Computed values

Within DFT-LDA, In3AsN2 in Cmc21, no. 36 (remark: doubtful: it includes the strain energy of another functional's geometry) is found to have an energy of mixing from InN and InAs in the P63mc structure of 74.90 meV/atom.